Relaxed structures from a DFT study of interstitial N at the coincidence interface of Si-terminated CoSi2(111) with Ta-terminated WC-type TaN(0001)

They can include metastable forms and reference structures, such as a clean host or a free molecule. Learned potentials proposed many of the starting structures, and made any amorphous part.

A periodic cell (Co35N37Si70Ta48), relaxed in r2SCAN with the first 45 atoms held:
190
Lattice="9.3964 3.255 0 -7.5171 6.51 0 -0.1639 0.9145 26.5371" pbc="T T T"
Si 1.687 0.742 0.128
Si -0.131 4.011 0.103
Si 3.576 4.045 0.129
Si 7.318 3.988 0.099
Si -3.946 4.058 0.101
Si -2.024 7.272 0.135
Si 1.707 7.274 0.096
N 1.868 2.199 21.622
N -0.972 2.737 21.575
N 6.531 3.838 21.599
N 3.727 4.382 21.619
N 0.939 4.903 21.608
N -1.88 5.462 21.583
N -4.708 6.033 21.604
N 5.61 6.568 21.572
N -2.832 8.194 21.626
N 2.803 7.103 21.67
N -0.011 7.632 21.677
N 1.852 9.805 21.669
Ta 0.573 3.221 23.025
Ta 5.259 4.99 23.018
Ta -3.072 6.56 23.031
Ta -2.212 3.837 23.082
Ta 8.086 4.396 23.073
Ta 2.438 5.461 23.113
Ta -0.325 5.97 23.085
Ta -5.94 7.055 23.11
Ta 4.397 7.661 23.074
Ta -1.253 8.77 23.114
Ta 3.425 2.756 23.169
Ta 1.547 8.18 23.328
Si 5.187 3.729 25.204
Si 1.699 3.808 25.207
Si 3.328 7.011 25.234
Si -0.369 7.232 25.238
Si -4.138 7.261 25.209
Si 1.672 10.322 25.232
Si -2.219 3.852 25.54
Co -0.35 2.758 25.626
Co -2.204 6.015 25.647
Co 5.301 6.028 25.629
Co -5.937 5.936 25.697
Co 1.456 6.027 25.702
Co -0.284 9.345 25.703
Co 3.421 2.764 26.134
Si -0.24 1.857 1.569
Si -2.107 5.123 1.578
Si 1.638 5.125 1.585
Si 5.396 5.133 1.571
Si -0.228 8.384 1.585
Si 3.521 8.368 1.581
Si 3.497 1.872 1.787
Co -4 4.04 2.342
Co -0.248 4.031 2.341
Co 7.265 4.048 2.337
Co 1.631 7.294 2.346
Co 1.592 0.759 2.377
Co 3.512 4.078 2.376
Co -2.097 7.278 2.373
Si -2.137 2.959 3.134
Si 1.608 2.957 3.147
Si 5.388 2.963 3.132
Si -4.017 6.203 3.145
Si -0.238 6.193 3.143
Si 3.501 6.237 3.143
Si 1.59 9.456 3.15
Si 1.534 0.808 4.676
Si -4.096 4.063 4.66
Si -0.337 4.063 4.66
Si 3.417 4.066 4.677
Si 7.183 4.074 4.652
Si -2.211 7.317 4.677
Si 1.538 7.319 4.662
Co -2.226 2.991 5.429
Co 1.53 2.981 5.431
Co 5.301 2.986 5.41
Co -4.101 6.237 5.429
Co -0.344 6.229 5.436
Co 3.404 6.231 5.43
Co 1.52 9.493 5.435
Si 3.406 8.405 6.146
Si -0.363 1.902 6.195
Si 3.41 1.903 6.169
Si -2.234 5.156 6.209
Si 1.518 5.151 6.217
Si 5.283 5.157 6.183
Si -0.361 8.404 6.194
Si -2.329 3.03 7.723
Si 1.422 3.016 7.715
Si 5.216 3.012 7.692
Si 3.317 6.232 7.723
Si -4.18 6.271 7.717
Si -0.421 6.259 7.734
Si 1.411 9.532 7.723
Co 3.287 8.414 8.421
Co -0.482 1.955 8.517
Co 3.324 1.975 8.46
Co -2.305 5.197 8.535
Co 1.428 5.156 8.545
Co 5.203 5.157 8.487
Co -0.468 8.433 8.499
Si -6.075 7.34 9.099
Si -4.226 4.105 9.198
Si -0.459 4.108 9.347
Si 3.304 4.12 9.314
Si 7.066 4.082 9.295
Si 1.408 7.34 9.254
Si -2.361 7.374 9.285
Si 3.24 1.998 10.71
Si 5.146 5.168 10.722
Si 3.242 8.431 10.667
Si -0.472 1.931 10.764
Si -2.389 5.216 10.792
Si 1.378 5.169 10.814
Si -0.541 8.464 10.755
Co -6.137 7.349 11.31
Co -4.284 4.093 11.47
Co 1.274 7.339 11.574
Co 7.034 4.049 11.736
Co -2.531 7.453 11.662
Co 3.285 4.24 11.808
Co -0.476 4.123 11.884
Si -2.329 2.922 12.072
Si -0.696 6.404 12.107
Si 1.502 2.88 12.208
Si 5.093 3.083 12.159
Si -4.427 6.279 12.203
Si 3.193 6.476 12.179
Si 1.507 9.545 12.212
N 5.751 6.633 13.168
Ta 3.447 2.75 14.286
Ta 8.147 4.36 14.33
Ta 5.369 4.896 14.264
Ta -5.963 7.112 14.261
Ta 4.47 7.652 14.346
Ta -1.183 8.664 14.274
Ta 2.527 5.42 14.384
Ta -3.043 6.589 14.354
Ta 1.615 8.11 14.362
Ta 0.612 3.321 14.476
Ta -2.116 3.891 14.469
Ta -0.238 5.96 14.459
N 1.902 2.2 15.818
N 6.6 3.824 15.775
N 3.788 4.351 15.797
N -4.669 6.021 15.79
N 5.655 6.541 15.833
N 2.866 7.074 15.826
N -2.777 8.181 15.797
N 1.896 9.792 15.789
N -0.933 2.739 15.882
N 0.983 4.9 15.915
N -1.839 5.471 15.897
N 0.044 7.632 15.854
Ta 5.337 4.909 17.245
Ta -5.935 7.085 17.249
Ta 3.467 2.742 17.251
Ta 0.645 3.28 17.305
Ta -2.18 3.833 17.301
Ta 8.156 4.368 17.262
Ta 2.533 5.46 17.286
Ta -0.288 6.009 17.313
Ta -3.117 6.553 17.266
Ta 4.399 7.635 17.266
Ta 1.589 8.175 17.28
Ta -1.233 8.717 17.255
N 1.894 2.196 18.723
N -0.939 2.736 18.731
N 6.58 3.829 18.709
N 3.765 4.37 18.718
N 0.954 4.92 18.741
N -1.872 5.469 18.735
N -4.695 6.011 18.714
N 5.634 6.546 18.715
N 2.823 7.095 18.739
N 0.012 7.641 18.742
N -2.81 8.182 18.717
N 1.884 9.797 18.729
Ta 3.441 2.751 20.183
Ta 0.625 3.288 20.171
Ta -2.2 3.836 20.165
Ta 8.132 4.367 20.174
Ta 5.313 4.92 20.153
Ta 2.503 5.468 20.192
Ta -0.309 6.009 20.192
Ta -3.137 6.557 20.164
Ta -5.96 7.091 20.182
Ta 4.374 7.645 20.174
Ta 1.56 8.178 20.231
Ta -1.258 8.718 20.185

A periodic cell (Co35N37Si70Ta48), relaxed in r2SCAN with the first 45 atoms held:
190
Lattice="9.3964 3.255 0 -7.5171 6.51 0 -0.1639 0.9145 26.5371" pbc="T T T"
Si 1.687 0.742 0.128
Si -0.131 4.011 0.103
Si 3.576 4.045 0.129
Si 7.318 3.988 0.099
Si -3.946 4.058 0.101
Si -2.024 7.272 0.135
Si 1.707 7.274 0.096
N 1.868 2.199 21.622
N -0.972 2.737 21.575
N 6.531 3.838 21.599
N 3.727 4.382 21.619
N 0.939 4.903 21.608
N -1.88 5.462 21.583
N -4.708 6.033 21.604
N 5.61 6.568 21.572
N -2.832 8.194 21.626
N 2.803 7.103 21.67
N -0.011 7.632 21.677
N 1.852 9.805 21.669
Ta 0.573 3.221 23.025
Ta 5.259 4.99 23.018
Ta -3.072 6.56 23.031
Ta -2.212 3.837 23.082
Ta 8.086 4.396 23.073
Ta 2.438 5.461 23.113
Ta -0.325 5.97 23.085
Ta -5.94 7.055 23.11
Ta 4.397 7.661 23.074
Ta -1.253 8.77 23.114
Ta 3.425 2.756 23.169
Ta 1.547 8.18 23.328
Si 5.187 3.729 25.204
Si 1.699 3.808 25.207
Si 3.328 7.011 25.234
Si -0.369 7.232 25.238
Si -4.138 7.261 25.209
Si 1.672 10.322 25.232
Si -2.219 3.852 25.54
Co -0.35 2.758 25.626
Co -2.204 6.015 25.647
Co 5.301 6.028 25.629
Co -5.937 5.936 25.697
Co 1.456 6.027 25.702
Co -0.284 9.345 25.703
Co 3.421 2.764 26.134
Si -0.215 1.787 1.569
Si -2.077 5.056 1.578
Si 1.666 5.052 1.586
Si 5.426 5.062 1.574
Si -0.199 8.312 1.587
Si 3.549 8.301 1.581
Si 3.536 1.774 1.79
Co -0.217 3.949 2.34
Co -3.97 3.961 2.34
Co 7.295 3.964 2.339
Co 1.666 7.208 2.348
Co 1.619 0.678 2.381
Co 3.547 3.988 2.375
Co -2.059 7.195 2.386
Si -2.105 2.865 3.128
Si 1.648 2.863 3.147
Si -3.983 6.108 3.149
Si 3.541 6.14 3.143
Si 5.424 2.867 3.153
Si -0.199 6.097 3.151
Si 1.625 9.356 3.154
Si -4.024 3.889 4.656
Si -0.265 3.882 4.656
Si 3.502 3.88 4.683
Si 7.251 3.882 4.654
Si -5.919 7.131 4.68
Si -2.137 7.131 4.69
Si 1.619 7.133 4.666
Co -2.16 2.791 5.415
Co 1.61 2.791 5.43
Co 5.384 2.787 5.445
Co -0.257 6.038 5.442
Co 3.495 6.044 5.434
Co -4.04 6.05 5.434
Co 1.588 9.286 5.442
Si -0.282 1.7 6.155
Si 3.488 1.704 6.19
Si 1.61 4.949 6.21
Si 5.361 4.946 6.215
Si -2.154 4.955 6.17
Si -0.281 8.188 6.238
Si 3.475 8.204 6.198
Si -2.223 2.715 7.705
Si 1.552 2.725 7.714
Si 5.349 2.729 7.732
Si 3.453 5.949 7.723
Si -4.078 5.981 7.721
Si -0.311 5.971 7.74
Si 1.552 9.181 7.729
Co -0.376 1.591 8.44
Co 3.462 1.665 8.491
Co -2.211 4.867 8.458
Co 1.575 4.885 8.528
Co 5.316 4.879 8.549
Co 3.433 8.089 8.512
Co -0.327 8.12 8.573
Si -5.964 7.056 9.092
Si -0.321 3.758 9.194
Si 3.439 3.801 9.317
Si 7.16 3.758 9.326
Si -2.219 7.025 9.278
Si 1.539 7.027 9.338
Si 5.312 7.041 9.295
Si -0.406 1.515 10.694
Si 3.405 1.596 10.733
Si -2.219 4.759 10.673
Si 1.574 4.819 10.776
Si 5.28 4.848 10.818
Si -0.374 8.059 10.839
Si 3.39 8.081 10.756
Co -6.022 7.013 11.295
Co -0.309 3.632 11.483
Co -2.304 6.883 11.629
Co 7.032 3.666 11.818
Co 3.391 3.881 11.821
Co 1.466 7.008 11.802
Co 5.392 7.025 11.767
Si -0.334 5.737 12
Si -2.161 2.562 12.132
Si 1.583 2.509 12.218
Si 5.108 2.583 12.226
Si -4.346 5.985 12.219
Si 3.492 6.083 12.192
Si 1.593 9.326 12.232
N -1.712 5.747 13.178
Ta 5.328 4.972 14.135
Ta 3.432 2.817 14.342
Ta -2.158 3.955 14.295
Ta 8.147 4.402 14.31
Ta -5.952 7.113 14.255
Ta 4.419 7.666 14.312
Ta 0.602 3.35 14.391
Ta 2.467 5.479 14.382
Ta -3.066 6.662 14.394
Ta -1.189 8.798 14.405
Ta -0.233 6.115 14.525
Ta 1.59 8.173 14.453
N 5.648 6.588 15.742
N 1.871 2.244 15.799
N -0.952 2.796 15.808
N 6.593 3.892 15.791
N 3.77 4.409 15.785
N -4.685 6.047 15.79
N -2.806 8.245 15.846
N 1.89 9.842 15.812
N 0.939 4.951 15.899
N -1.874 5.523 15.871
N 2.842 7.108 15.852
N 0.028 7.688 15.934
Ta -2.197 3.868 17.249
Ta 5.328 4.957 17.218
Ta -5.948 7.124 17.249
Ta 4.391 7.665 17.249
Ta 3.446 2.784 17.263
Ta 0.624 3.319 17.274
Ta 8.145 4.416 17.253
Ta 2.517 5.493 17.285
Ta -0.307 6.042 17.332
Ta -3.136 6.588 17.279
Ta 1.581 8.213 17.315
Ta -1.25 8.761 17.291
N 1.877 2.226 18.718
N -0.952 2.769 18.711
N 6.57 3.868 18.709
N 3.757 4.402 18.712
N 0.944 4.939 18.738
N -1.887 5.484 18.727
N -4.707 6.031 18.712
N 5.63 6.572 18.696
N 2.819 7.116 18.742
N -2.824 8.209 18.731
N 1.877 9.83 18.733
N 0.002 7.667 18.764
Ta 5.309 4.936 20.147
Ta 3.434 2.766 20.185
Ta 0.618 3.301 20.164
Ta -2.206 3.848 20.153
Ta 8.126 4.385 20.17
Ta 2.499 5.48 20.192
Ta -0.315 6.02 20.196
Ta -3.143 6.568 20.166
Ta -5.965 7.105 20.182
Ta 4.371 7.656 20.171
Ta 1.557 8.192 20.24
Ta -1.264 8.733 20.194

A periodic cell (Co35N37Si70Ta48), relaxed in r2SCAN with the first 45 atoms held:
190
Lattice="9.3964 3.255 0 -7.5171 6.51 0 -0.1639 0.9145 26.5371" pbc="T T T"
Si 1.687 0.742 0.128
Si -0.131 4.011 0.103
Si 3.576 4.045 0.129
Si 7.318 3.988 0.099
Si -3.946 4.058 0.101
Si -2.024 7.272 0.135
Si 1.707 7.274 0.096
N 1.868 2.199 21.622
N -0.972 2.737 21.575
N 6.531 3.838 21.599
N 3.727 4.382 21.619
N 0.939 4.903 21.608
N -1.88 5.462 21.583
N -4.708 6.033 21.604
N 5.61 6.568 21.572
N -2.832 8.194 21.626
N 2.803 7.103 21.67
N -0.011 7.632 21.677
N 1.852 9.805 21.669
Ta 0.573 3.221 23.025
Ta 5.259 4.99 23.018
Ta -3.072 6.56 23.031
Ta -2.212 3.837 23.082
Ta 8.086 4.396 23.073
Ta 2.438 5.461 23.113
Ta -0.325 5.97 23.085
Ta -5.94 7.055 23.11
Ta 4.397 7.661 23.074
Ta -1.253 8.77 23.114
Ta 3.425 2.756 23.169
Ta 1.547 8.18 23.328
Si 5.187 3.729 25.204
Si 1.699 3.808 25.207
Si 3.328 7.011 25.234
Si -0.369 7.232 25.238
Si -4.138 7.261 25.209
Si 1.672 10.322 25.232
Si -2.219 3.852 25.54
Co -0.35 2.758 25.626
Co -2.204 6.015 25.647
Co 5.301 6.028 25.629
Co -5.937 5.936 25.697
Co 1.456 6.027 25.702
Co -0.284 9.345 25.703
Co 3.421 2.764 26.134
Si -0.182 1.768 1.568
Si -2.043 5.036 1.572
Si 1.698 5.033 1.583
Si 5.459 5.04 1.57
Si -0.168 8.292 1.585
Si 3.58 8.282 1.579
Si 3.578 1.743 1.788
Co -3.931 3.939 2.333
Co -0.176 3.928 2.337
Co 7.336 3.942 2.337
Co 1.702 7.187 2.346
Co 3.586 3.96 2.37
Co -5.859 7.165 2.379
Co -2.018 7.17 2.385
Si -2.057 2.842 3.12
Si 1.693 2.837 3.141
Si 5.473 2.84 3.147
Si -3.938 6.079 3.144
Si -0.154 6.071 3.148
Si 3.586 6.117 3.127
Si 1.671 9.33 3.154
Si -3.942 3.835 4.643
Si -0.182 3.836 4.649
Si 3.588 3.821 4.677
Si 7.336 3.834 4.652
Si -5.836 7.074 4.675
Si -2.058 7.072 4.683
Si 1.696 7.084 4.663
Co -2.068 2.746 5.403
Co 1.697 2.734 5.424
Co 5.479 2.726 5.436
Co -3.953 5.985 5.427
Co -0.179 5.988 5.439
Co 3.584 5.986 5.41
Co 1.678 9.235 5.447
Si -0.193 1.649 6.149
Si 3.583 1.644 6.159
Si -2.064 4.895 6.188
Si 1.701 4.897 6.179
Si 5.463 4.891 6.182
Si -0.182 8.131 6.246
Si 3.567 8.137 6.194
Si 1.693 2.632 7.706
Si 5.488 2.633 7.726
Si -2.081 2.659 7.692
Si -3.959 5.856 7.708
Si -0.203 5.901 7.73
Si 3.584 5.87 7.697
Si 1.683 9.1 7.729
Co -0.239 1.512 8.435
Co -3.895 8.017 8.441
Co -2.087 4.802 8.501
Co 1.688 4.818 8.477
Co 5.469 4.805 8.493
Co 3.566 7.993 8.515
Co -0.178 8.03 8.598
Si -5.829 6.971 9.088
Si -0.198 3.683 9.177
Si 3.572 3.674 9.171
Si -3.937 3.693 9.309
Si 7.308 3.673 9.315
Si -2.045 6.932 9.343
Si 1.692 6.942 9.331
Si -0.239 1.435 10.686
Si 1.701 4.715 10.704
Si 5.473 4.727 10.738
Si -3.951 7.951 10.684
Si -2.081 4.715 10.759
Si 3.569 7.999 10.76
Si -0.165 7.955 10.871
Co -5.828 6.899 11.3
Co -0.209 3.553 11.441
Co 3.539 3.592 11.437
Co 7.196 3.568 11.842
Co -1.956 6.765 11.846
Co 5.484 6.88 11.77
Co 1.732 6.978 11.943
Si 5.267 2.444 12.145
Si -0.032 5.573 12.121
Si 3.611 5.853 12.071
Si 1.664 2.423 12.182
Si -2.024 2.476 12.17
Si -4.067 5.854 12.212
Si 1.79 9.299 12.249
N 3.682 4.471 13.156
Ta 3.416 2.851 14.332
Ta 0.544 3.378 14.331
Ta -2.198 3.942 14.293
Ta 8.148 4.396 14.347
Ta 5.352 5.001 14.276
Ta -5.948 7.125 14.26
Ta 4.393 7.686 14.301
Ta 2.421 5.527 14.427
Ta -3.106 6.655 14.408
Ta -1.223 8.762 14.407
Ta -0.338 6.132 14.458
Ta 1.532 8.194 14.463
N 1.856 2.262 15.778
N -0.972 2.808 15.798
N 6.578 3.901 15.822
N 3.75 4.438 15.821
N -4.71 6.051 15.795
N 5.624 6.609 15.768
N -2.834 8.261 15.843
N 1.878 9.849 15.829
N 0.912 4.973 15.872
N -1.907 5.531 15.87
N 2.805 7.13 15.861
N -0.008 7.697 15.924
Ta 5.314 4.968 17.247
Ta 3.426 2.795 17.265
Ta 0.608 3.33 17.257
Ta -2.211 3.879 17.25
Ta 8.132 4.424 17.264
Ta 2.49 5.504 17.295
Ta -0.333 6.047 17.313
Ta -3.155 6.596 17.278
Ta -5.965 7.134 17.25
Ta 4.369 7.676 17.255
Ta 1.558 8.221 17.319
Ta -1.272 8.771 17.296
N 1.863 2.234 18.715
N -0.96 2.778 18.709
N 6.56 3.872 18.718
N 3.741 4.407 18.721
N 0.925 4.945 18.733
N -1.897 5.49 18.725
N -4.72 6.038 18.714
N 5.618 6.584 18.705
N 2.805 7.125 18.747
N -2.838 8.214 18.732
N 1.866 9.836 18.737
N -0.013 7.668 18.759
Ta 3.426 2.769 20.186
Ta 0.611 3.305 20.16
Ta -2.211 3.852 20.154
Ta 8.121 4.389 20.173
Ta 5.302 4.94 20.154
Ta 2.49 5.484 20.193
Ta -0.322 6.022 20.192
Ta -3.149 6.571 20.166
Ta -5.971 7.109 20.183
Ta 4.364 7.66 20.174
Ta 1.549 8.194 20.241
Ta -1.271 8.735 20.195

A slab (Co35N37Si70Ta48), relaxed in r2SCAN with the first 45 atoms held:
190
Lattice="9.3964 3.255 0 -7.5171 6.51 0 0 0 37.41" pbc="T T F"
N -0.974 2.744 13.722
N -3.788 3.32 13.722
N 6.529 3.841 13.749
N 0.934 4.908 13.749
N -1.882 5.469 13.722
N -4.71 6.039 13.749
N -0.03 0.044 13.817
N 4.682 1.687 13.768
N 1.865 2.205 13.768
N 3.722 4.386 13.768
N 2.799 7.108 13.817
N -0.016 7.635 13.817
Ta -1.312 1.146 15.223
Ta 0.571 3.227 15.17
Ta -2.215 3.844 15.227
Ta -5.002 4.412 15.223
Ta 5.255 4.995 15.17
Ta -0.329 5.974 15.223
Ta -3.073 6.565 15.17
Ta 1.574 0.55 15.258
Ta 6.261 2.263 15.258
Ta 3.423 2.759 15.314
Ta 2.434 5.465 15.258
Ta 1.544 8.184 15.473
Si -0.207 0.553 17.38
Si 5.188 3.728 17.352
Si 1.702 3.803 17.352
Si 3.328 7.006 17.38
Si -0.368 7.228 17.38
Si -4.138 7.257 17.352
Si -2.215 3.844 17.686
Co -0.345 2.753 17.779
Co 7.234 2.831 17.846
Co -5.937 5.933 17.846
Co -2.204 6.009 17.779
Co 1.456 6.023 17.846
Co 5.302 6.026 17.779
Co 3.423 2.759 18.279
Si 1.526 1.652 18.813
Si -0.294 4.922 18.784
Si 7.155 4.897 18.784
Si -4.108 4.968 18.784
Si 3.413 4.956 18.813
Si -2.187 8.18 18.813
Si 1.544 8.184 18.778
Ta 1.543 0.589 6.506
Ta -1.275 1.131 6.505
Ta 6.243 2.217 6.506
Ta 3.423 2.76 6.504
Ta 0.605 3.302 6.502
Ta -2.215 3.845 6.5
Ta -5.035 4.388 6.505
Ta 5.302 4.929 6.502
Ta 2.483 5.473 6.506
Ta -0.335 6.016 6.505
Ta -3.155 6.558 6.502
Ta 1.544 8.185 6.511
N -0.022 0.045 7.984
N 4.677 1.676 7.98
N 1.858 2.216 7.98
N -0.962 2.758 7.977
N -3.782 3.303 7.977
N 6.555 3.844 7.98
N 3.735 4.387 7.98
N 0.918 4.93 7.98
N -1.901 5.473 7.977
N -4.721 6.015 7.98
N 2.795 7.101 7.984
N -0.02 7.643 7.984
Ta 1.543 0.589 9.412
Ta -1.275 1.13 9.409
Ta 6.243 2.216 9.412
Ta 3.423 2.759 9.409
Ta 0.605 3.301 9.405
Ta -2.215 3.844 9.4
Ta -5.036 4.388 9.409
Ta 5.301 4.929 9.405
Ta 2.483 5.473 9.412
Ta -0.334 6.016 9.409
Ta -3.154 6.558 9.405
Ta 1.544 8.184 9.424
N -0.024 0.041 10.88
N 4.678 1.679 10.866
N 1.86 2.213 10.866
N -0.964 2.755 10.858
N -3.784 3.306 10.857
N 6.554 3.842 10.863
N 3.732 4.386 10.866
N 0.92 4.93 10.862
N -1.897 5.473 10.857
N -4.722 6.017 10.863
N 2.793 7.104 10.88
N -0.017 7.643 10.88
Ta 1.541 0.589 12.331
Ta -1.28 1.123 12.32
Ta 6.244 2.214 12.331
Ta 3.423 2.759 12.331
Ta 0.607 3.297 12.304
Ta -2.215 3.844 12.299
Ta -5.039 4.396 12.32
Ta 5.297 4.929 12.304
Ta 2.485 5.475 12.331
Ta -0.325 6.014 12.321
Ta -3.152 6.562 12.304
Ta 1.544 8.184 12.376
Si -0.341 2.753 20.258
Si 7.188 2.763 20.269
Si -5.971 6.005 20.268
Si -2.203 6.017 20.26
Si 1.536 6.016 20.27
Si 5.296 6.026 20.259
Si 3.428 2.762 20.474
Co -4.086 4.934 21.034
Co -0.339 4.922 21.033
Co 7.171 4.938 21.029
Co 1.545 8.18 21.036
Co 1.511 1.657 21.064
Co 3.424 4.971 21.073
Co -2.177 8.166 21.073
Si -0.365 0.578 21.819
Si -2.217 3.846 21.84
Si 1.536 3.85 21.843
Si -4.091 7.094 21.848
Si 5.308 3.853 21.855
Si -0.312 7.081 21.857
Si 3.429 7.128 21.851
Si 7.177 4.937 23.349
Si 1.545 1.675 23.367
Si -4.083 4.93 23.356
Si -0.335 4.939 23.355
Si 3.431 4.94 23.384
Si -2.207 8.183 23.381
Si 1.546 8.178 23.355
Co -0.346 0.583 24.092
Co -2.211 3.846 24.145
Co 1.54 3.849 24.129
Co -4.091 7.097 24.14
Co 3.433 7.115 24.148
Co 5.312 3.846 24.152
Co -0.327 7.1 24.161
Si -0.333 2.758 24.882
Si 3.423 2.763 24.884
Si 7.179 2.758 24.924
Si -5.969 6.021 24.897
Si -2.212 6.011 24.899
Si 1.556 6.013 24.904
Si 5.306 6.02 24.919
Si -0.349 0.578 26.321
Si -2.206 3.838 26.444
Si 1.55 3.84 26.416
Si 5.327 3.867 26.447
Si -4.075 7.085 26.43
Si 3.422 7.119 26.445
Si -0.33 7.108 26.453
Co -0.336 2.706 27.204
Co 3.468 2.776 27.176
Co -6.008 6.049 27.224
Co -2.192 6.004 27.217
Co 1.551 5.994 27.213
Co 5.282 6.049 27.243
Co 7.217 2.778 27.279
Si 1.628 1.729 27.914
Si -4.075 4.946 27.999
Si -0.309 4.918 27.971
Si 3.43 4.947 28.003
Si 7.095 4.968 27.974
Si 1.539 8.104 27.969
Si -2.201 8.166 27.999
Co -0.271 0.637 28.699
Si -0.417 2.847 29.443
Si 3.465 2.792 29.42
Si -5.919 5.902 29.463
Si -2.103 5.939 29.516
Si 1.564 6.097 29.54
Si 7.034 2.66 29.59
Si 5.307 6.025 29.578
Co -0.19 4.847 30.313
Co 3.379 4.877 30.332
Co 7.288 4.868 30.268
Co -2.395 8.063 30.337
Co 1.552 8.351 30.267
Co -4.077 5.034 30.352
Si 1.566 3.452 30.972
Si -2.216 3.828 30.979
Si 5.316 3.834 30.963
Si -0.324 7.085 30.981
Si 3.408 7.091 30.975
Si -4.478 7.317 31
Si -0.027 0.785 31.091
N 1.519 1.689 31.481
